BaCo2In9 (space group P6/mmm); r2SCAN; average Bader charge of Ba: 1.28 e; average Bader charge of Co: -0.55 e; average Bader charge of In: -0.02 e
SrAgScSe₃ (space group C2/m); r2SCAN; average Bader charge of Ag: 0.28 e; average Bader charge of Sr: 1.52 e; average Bader charge of Sc: 1.82 e; average Bader charge of Se: -1.21 e
Ba2CaSbO6 (space group R-3); r2SCAN; average Bader charge of Ba: 1.60 e; average Bader charge of Ca: 1.57 e; average Bader charge of Sb: 3.06 e; average Bader charge of O: -1.30 e
SrPb₂PuO₆ (space group C2/m); r2SCAN+U; average Bader charge of Sr: 1.65 e; average Bader charge of Pb: 1.32 e; average Bader charge of Pu: 2.66 e; average Bader charge of O: -1.16 e
Sc₂FePd₉ (space group P4/mmm); r2SCAN; average Bader charge of Sc: 1.66 e; average Bader charge of Fe: 0.84 e; average Bader charge of Pd: -0.46 e
Ba2Ag3AuIn4 (space group P-4m2); r2SCAN; average Bader charge of Ba: 1.30 e; average Bader charge of Ag: -0.63 e; average Bader charge of Au: -0.98 e; average Bader charge of In: 0.06 e
Cs₂TlFeF₆ (space group Fm3̄m); r2SCAN+U; average Bader charge of Cs: 0.92 e; average Bader charge of Tl: 0.88 e; average Bader charge of Fe: 2.12 e; average Bader charge of F: -0.81 e
orthorhombic yttrium molybdate (space group Pbcn); r2SCAN; average Bader charge of Y: 2.36 e; average Bader charge of Mo: 2.77 e; average Bader charge of O: -1.09 e
C₉H₁₅NOS (space group P1̄); r2SCAN+rVV10; average Bader charge of C: 0.10 e; average Bader charge of H: 0.07 e; average Bader charge of O: -1.19 e; average Bader charge of N: -1.09 e; average Bader charge of S: 0.23 e
NiRh₂Pt₆ (space group C2/m); r2SCAN; average Bader charge of Ni: 0.55 e; average Bader charge of Rh: 0.22 e; average Bader charge of Pt: -0.17 e
La₂Ag₅Zn₅ (space group Pmmm); r2SCAN; average Bader charge of La: 1.49 e; average Bader charge of Ag: -0.51 e; average Bader charge of Zn: -0.09 e
ZnInF₃ (space group Cmcm); r2SCAN+rVV10; average Bader charge of Zn: 1.51 e; average Bader charge of In: 0.89 e; average Bader charge of F: -0.80 e